{"compound": "ZrIr3B4", "space_group": "P63/m", "system": "C substituting for B (6-fold site), 1 in 16", "method": "r2SCAN", "substitution energy [eV]": 2.58}
{"compound": "YPt₅Pd₂", "space_group": "Pbam, no. 55", "system": "Ni-on-Pd substitution, 1 in 8", "method": "PBEsol", "substitution energy [eV]": 0.38}
{"compound": "Fe₃Si", "space_group": "Fm3̄m, no. 225", "system": "Na-on-Fe substitution (next to 4 Fe and 4 Si), 1 in 24", "method": "r2SCAN", "substitution energy [eV]": 2.75}
{"compound": "BeP₂", "space_group": "C2/c, no. 15", "system": "Al-on-Be substitution (site 1 of 2), 1 in 8", "method": "r2SCAN", "remark": "doubtful", "substitution energy [eV]": 0.85}
{"compound": "Ga₆PAs₅", "space_group": "Pm, no. 6", "system": "Sn-on-Ga substitution (site 3 of 6), 1 in 12", "method": "SG4", "remark": "doubtful", "substitution energy [eV]": 1.17}
{"compound": "Pt", "space_group": "Fm-3m", "system": "Ir substituting for Pt, 1 in 27", "method": "mBEEF", "substitution energy [eV]": 0.33}
{"compound": "ordered In₀.₆Al₀.₄Sb", "space_group": "R3m, no. 160", "system": "Sn-on-Al substitution (site 2 of 2), 1 in 8", "method": "LDA", "remark": "doubtful: it includes the strain energy of another functional's geometry", "substitution energy [eV]": 0.75}
{"compound": "V₃Mo₈", "space_group": "C2/m, no. 12", "system": "Ti-on-vanadium substitution (site 2 of 2), 1 in 9", "method": "PBEsol", "substitution energy [eV]": -0.17}
{"compound": "TiPdZn₂", "space_group": "F4̄3m, no. 216", "system": "Ag-on-Pd substitution, 1 in 8", "method": "r²SCAN+SOC", "substitution energy [eV]": 1.39}
{"compound": "Sc4SbS2", "space_group": "P21/m", "system": "Cl substituting for S, 1 in 8", "method": "PET-MAD-S 1.6 (machine-learned potential)", "substitution energy [eV]": 1.63}
{"compound": "B11 TiAg", "space_group": "P4/nmm", "system": "Sc substituting for Ti, 1 in 16", "method": "HSE06", "remark": "doubtful: it includes the strain energy of another functional's geometry", "substitution energy [eV]": 0.09}
{"compound": "B11 TiAu", "space_group": "P4/nmm, no. 129", "system": "Ni-on-Ti substitution, 1 in 16", "method": "r²SCAN+rVV10", "substitution energy [eV]": 1.56}
{"compound": "Ru₂NiB₂", "space_group": "P4/mbm, no. 127", "system": "Cu-on-Ru substitution, 1 in 16", "method": "SCAN+rVV10", "remark": "doubtful: it includes the strain energy of another functional's geometry", "substitution energy [eV]": 0.70}
{"compound": "TaVGe", "space_group": "P6̄2m, no. 189", "system": "Cr-on-vanadium substitution, 1 in 9", "method": "PBEsol", "substitution energy [eV]": 0.42}
{"compound": "B₃Si", "space_group": "Imma, no. 74", "system": "Br-on-B substitution (site 4 of 4), 1 in 48", "method": "TPSS", "remark": "doubtful: it includes the strain energy of another functional's geometry", "substitution energy [eV]": 6.99}
{"compound": "MgTaIrZn", "space_group": "F-43m", "system": "Ru substituting for Ir, 1 in 8", "method": "PBEsol", "substitution energy [eV]": 0.89}
{"compound": "CaSeO₃", "space_group": "P2₁/c, no. 14", "system": "H-on-O substitution (site 2 of 3), 1 in 24", "method": "r²SCAN+rVV10", "substitution energy [eV]": 4.56}
{"compound": "Co2PdSi2", "space_group": "P4/mbm", "system": "Bi substituting for Si, 1 in 12", "method": "PBEsol", "substitution energy [eV]": 3.83}
{"compound": "RhSbSe₄", "system": "P-on-Se substitution (next to 1 Rh and 2 Sb) in a sheet, 1 in 24", "method": "SevenNet-0+D3(BJ) (machine-learned potential)", "substitution energy [eV]": 0.66}
{"compound": "ScRh₂PtB", "space_group": "P2/m, no. 10", "system": "Ag-on-Pt substitution, 1 in 6", "method": "PBEsol", "substitution energy [eV]": 1.96}
{"compound": "Ca₃SiO₅", "space_group": "P6₃mc, no. 186", "system": "Al-on-Si substitution, 1 in 4", "method": "HSE06", "remark": "doubtful: it includes the strain energy of another functional's geometry", "substitution energy [eV]": 2.85}
{"compound": "Sr₃Ti₂RuO₉", "space_group": "Cmmm, no. 65", "system": "Nb-on-Ti substitution, 1 in 4", "method": "LDA", "remark": "doubtful: it includes the strain energy of another functional's geometry", "substitution energy [eV]": 0.77}
{"compound": "ZrSnS₃Se", "space_group": "P1, no. 1", "system": "In-on-Sn substitution (5-fold site), 1 in 4", "method": "r²SCAN+rVV10", "substitution energy [eV]": 0.33}
{"compound": "Hf3RhCu2Al3", "space_group": "P31m", "system": "Ga substituting for Al, 1 in 9", "method": "LDA", "remark": "doubtful: it includes the strain energy of another functional's geometry", "substitution energy [eV]": 0.03}
{"compound": "B20 NiSi", "space_group": "P213", "system": "Pd substituting for Si, 1 in 16", "method": "r²SCAN+rVV10", "substitution energy [eV]": -1.62}
{"compound": "Hf₃Zr₂CN₄", "space_group": "I4mm, no. 107", "system": "Si-on-C substitution, 1 in 5", "method": "PET-OMat-S (machine-learned potential)", "substitution energy [eV]": 3.75}
{"compound": "δ-Al₃Ni₂", "system": "Bi-on-Al substitution (6-fold site), 1 in 18", "method": "r2SCAN", "substitution energy [eV]": 2.80}
{"compound": "L21 TiCu₂Al", "system": "Ge-on-Ti substitution, 1 in 8", "method": "HSE06", "substitution energy [eV]": 1.60}
{"compound": "Ti₄InC₂P", "space_group": "P6̄m2, no. 187", "system": "Mg-on-Ti substitution (site 2 of 2), 1 in 16", "method": "PBEsol", "substitution energy [eV]": 2.37}
{"compound": "SrTaNO₂", "space_group": "I4cm, no. 108", "system": "La-on-Sr substitution, 1 in 8", "method": "HSE06", "remark": "doubtful: it includes the strain energy of another functional's geometry", "substitution energy [eV]": -0.32}
{"compound": "In₃Bi₃S₈", "space_group": "R3̄m, no. 166", "system": "Pb-on-In substitution (6-fold site), 1 in 6", "method": "TM", "remark": "doubtful: it includes the strain energy of another functional's geometry", "substitution energy [eV]": -0.27}
{"compound": "KAgCO₃", "space_group": "Ibca, no. 73", "system": "N-on-O substitution (4-fold site), 1 in 12", "method": "HSE06", "substitution energy [eV]": 4.03}